hexagonal Mg6ZnAl (space group P-6m2), neutral missing Al atom (VAl), 48-atom host supercell by SG4 (remark: doubtful) => density of states within about 0.4 eV of the Fermi energy 0.359 states/eV per atom
tetragonal RuCo4Si5 (space group P4/mmm), Ni replacing Co (NiCo) (next to 5 Co, 1 Ru and 8 Si), 1 of 16 replaced by r²SCAN => energy of substitution 0.1 eV
orthorhombic AuAl (space group Pnma), (010) slab, 5.3-Å-thick slab by r2SCAN+SOC => workfunction 4.2 eV
orthorhombic ordered AlP0.4Sb0.6 (space group Imm2), neutral missing Sb atom (VSb) (site 2 of 2), 30-atom host supercell by rev-vdW-DF2 (remark: doubtful: the moment doesn't fit the electron count, so bands are partly filled on this k-mesh) => total spin moment per cell 0.554 μ_B, largest on-site spin moment 0.040 μ_B